Computed values

| compound | space group | method | remark | result |
|---|---|---|---|---|
| CaAt2 | P-3m1 | r2SCAN+rVV10 shifted to the HSE06 gap | - | refractive index in the long-wavelength limit 2.10; high-frequency relative permittivity 4.42; real part of the complex refractive index at 589 nm 2.19; Δn(λ → ∞) 0.009; double refraction for 589 nm light 0.013; Abbe coefficient 17 |
| Li3PbF7 | Cm | r2SCAN with spin–orbit coupling | - | magnitude of the valence-band spin splitting 0.00 meV; CB spin splitting 0.00 meV |
| FePa<sub>2</sub>Th | Cmcm | r²SCAN | - | worst-axis resistivity scaling figure of merit ρ<sub>0</sub> × λ 16.6 ×10⁻¹⁶ Ω m² |
| Sn<sub>3</sub>Ca<sub>7</sub>O<sub>2</sub> | Cmmm | HSE | - | computed bandgap energy 0.0 eV |
| PtPd<sub>2</sub>Co | P4mm | r²SCAN | - | E<sub>f</sub> -0.1 eV atom⁻¹ |
| Rh<sub>2</sub>MnNa<sub>2</sub>S<sub>6</sub> | C2/m | r2SCAN shifted to the HSE06 gap | - | refractive index in the long-wavelength limit 3.15; high-frequency relative permittivity 9.95; real part of the complex refractive index at 589 nm 3.21; Δn(λ → ∞) 0.741; double refraction for 589 nm light 1.215; photon energy at which the direct absorption coefficient reaches 1 μm⁻¹ 1.53 eV |
| Fr5Br4Cl | Immm | r2SCAN+rVV10 | - | nearest-neighbour Fr–Cl distance 3.55 Å; nearest-neighbour Fr–Br distance 3.66 Å |
| BiInBa<sub>2</sub>As | P2<sub>1</sub>/m | r2SCAN+rVV10 | - | centroid of the occupied Bi 6s PDOS (E<sub>F</sub> = 0) -10.94 eV; number of 6p electrons per bismuth atom in filled states 4.0; centroid of the occupied Bi 6p PDOS (E<sub>F</sub> = 0) -2.20 eV; number of 4s electrons per arsenic atom in filled states 1.7; centroid of the occupied As 4s PDOS (E<sub>F</sub> = 0) -10.20 eV; number of 4p electrons per arsenic atom in filled states 4.6 |
| CoNiGeO<sub>4</sub> | Imma | r2SCAN+U | - | pressure coefficient of the band gap dE_g/dP 18.8 meV/GPa; computed slope of E<sub>g</sub> versus the natural logarithm of volume -3.79 eV; computed a<sub>V</sub> (lowest direct gap) -3.79 eV; d ln M/d ln V 0.04; incompressibility K 202 GPa |
| ordered LaGa<sub>0.5</sub>Al<sub>1.5</sub> | Pmm2 | r²SCAN | - | principal component of the electric field gradient at the gallium site 0.88 ×10²¹ V/m²; EFG asymmetry parameter η at the Ga site 0.09; Ga quadrupolar coupling magnitude 3.64 MHz; highest NQR transition frequency for Ga 1.83 MHz |
| Ni<sub>7</sub>Mn | Fm-3m | r²SCAN | - | principal component of the electric field gradient at the manganese site 0.00 ×10²¹ V/m² |
| TaY<sub>3</sub>O<sub>7</sub> | P-1 | r2SCAN shifted to the HSE06 gap | - | photon energy at which the direct absorption coefficient reaches 1 μm⁻¹ 5.57 eV; computed excess of the optical onset over the energy gap 0.33 eV; photon energy at which the direct absorption coefficient reaches 10 μm⁻¹ 5.89 eV; direct optical absorption coefficient α at λ = 589 nm 0.00 per μm; ideal solar cell efficiency η (thickness L = 0.5 μm, direct absorption) 0.0 % |
| Au4In | C2/m | r²SCAN | - | mean atomic volume 18 Å³ per atom |
| rhombohedral Sc$_{4}$Co$_{2}$RhZn intermetallic | R-3m, no. 166 | r²SCAN | metallic, and in good metals electrons carry most of the heat | bulk modulus divided by modulus of rigidity 1.74; compressional wave velocity 5.57 km s⁻¹; transverse sound velocity 3.18 km s⁻¹; average acoustic velocity 3.53 km s⁻¹; Debye temperature 412 K; amorphous limit of the lattice thermal conductivity 1.0 W/mK |
| Cd[B(OH)<sub>4</sub>]<sub>2</sub>·2H<sub>2</sub>O | P2/c | r2SCAN+rVV10 | - | nearest-neighbour H–O distance 0.97 Å; nearest-neighbour B–O distance 1.46 Å; nearest-neighbour Cd–O distance 2.28 Å |
| Sc4PdCuGa2 | R-3m | r²SCAN | - | avg. Bader charge (Sc) 1.51 e; avg. Bader charge (Pd) -1.69 e; avg. Bader charge (Cu) -1.27 e; avg. Bader charge (Ga) -1.53 e |
| Rh<sub>2</sub>RuTa | P4/mmm | r²SCAN | - | E<sub>f</sub> -0.5 eV atom⁻¹ |
| AuLa<sub>4</sub>O<sub>7</sub> | C2/m | r²SCAN | - | bulk modulus K 118 GPa |
| YDy<sub>2</sub>Na<sub>3</sub>Te<sub>6</sub> | C2/m | r2SCAN+rVV10 | - | nearest-neighbour Dy–Te distance 3.08 Å; nearest-neighbour Y–Te distance 3.08 Å; nearest-neighbour Na–Te distance 3.20 Å |
| BiPd<sub>4</sub>Ba<sub>2</sub>Sb<sub>3</sub> | P-4m2 | r2SCAN+rVV10 | - | ε<sub>2</sub>^inter(3 eV) 8.4; ε<sub>2</sub>^inter(5 eV) 7.9 |
| Rb2U2SnTe6 | C2/m | r2SCAN+rVV10 | - | effective mass of holes in the a direction 4.2 m_e |
| Ba6Pt3Au | P21/m | r²SCAN | - | avg. Bader charge (Ba) 1.11 e; avg. Bader charge (Pt) -1.75 e; avg. Bader charge (Au) -1.41 e |
| NaCa<sub>2</sub>C<sub>3</sub>H | P4/mbm | r²SCAN | - | principal component of the electric field gradient at the sodium site -1.56 ×10²¹ V/m²; EFG asymmetry parameter η at the Na site 0.00; Na quadrupolar coupling magnitude 3.92 MHz; highest NQR transition frequency for Na 1.96 MHz; principal component of the electric field gradient at the calcium site 1.84 ×10²¹ V/m²; EFG asymmetry parameter η at the Ca site 0.65 |
| AuCoBaP | P4/nmm | r²SCAN | - | nearest-neighbour Co–P distance 2.22 Å; shortest Au–Au distance 2.74 Å; nearest-neighbour Ba–P distance 3.28 Å |
| ordered In<sub>0.5</sub>Ga<sub>0.5</sub>S | I4/mcm | r²SCAN | - | density-of-states mass of conduction electrons 0.33 m_e; N<sub>C</sub> (300 K) 4.7e+18 cm^-3; energy offset of the second conduction band from the first 2.90 eV; hole effective mass m<sub>h</sub>* 0.53 m_e; density-of-states mass m<sub>d</sub>* for holes 1.1 m_e; effective DOS N<sub>v</sub> (T = 300 K) 2.8e+19 cm^-3 |
| Al<sub>10</sub>Pd<sub>2</sub>La | Fmmm | r²SCAN | metallic, and in good metals electrons carry most of the heat | bulk modulus divided by modulus of rigidity 2.03; compressional wave velocity 5.97 km s⁻¹; transverse sound velocity 3.25 km s⁻¹; average acoustic velocity 3.63 km s⁻¹; Debye temperature 419 K; amorphous limit of the lattice thermal conductivity 1.0 W/mK |
| C14H14S2 | P21 | r2SCAN+rVV10 | - | pressure coefficient of the band gap dE_g/dP -66.2 meV/GPa; computed slope of E<sub>g</sub> versus the natural logarithm of volume 0.67 eV; computed a<sub>V</sub> (lowest direct gap) 0.63 eV; incompressibility K 10.2 GPa |
| VCo4Zn3 | I4/mmm | r²SCAN | - | principal component of the electric field gradient at the vanadium site 0.63 ×10²¹ V/m²; EFG asymmetry parameter η at the V site 0.11; V quadrupolar coupling magnitude 0.798 MHz; highest NQR transition frequency for V 0.171 MHz; principal component of the electric field gradient at the cobalt site -0.96 ×10²¹ V/m²; EFG asymmetry parameter η at the Co site 0.14 |
| TlAc2US6 | R3 | r2SCAN+rVV10 | - | computed smallest direct gap 1.32 eV; computed band gap including spin-orbit coupling 1.00 eV |
| Mo2Rh9Cu | P4/mmm | r²SCAN | - | number of 4d electrons per molybdenum atom in filled states 5.0; centroid of the occupied Mo 4d PDOS (E<sub>F</sub> = 0) -3.45 eV; number of 4d electrons per rhodium atom in filled states 8.2; centroid of the occupied Rh 4d PDOS (E<sub>F</sub> = 0) -3.11 eV; number of 3d electrons per copper atom in filled states 9.7; centroid of the occupied Cu 3d PDOS (E<sub>F</sub> = 0) -2.58 eV |
| GaZnIrMn | F-43m | r²SCAN | - | N(E<sub>F</sub>) with SOC 0.31 per eV per atom |
| SnZn<sub>4</sub>Ca<sub>5</sub> | P4/mmm | r²SCAN | - | E<sub>f</sub> -0.3 eV atom⁻¹ |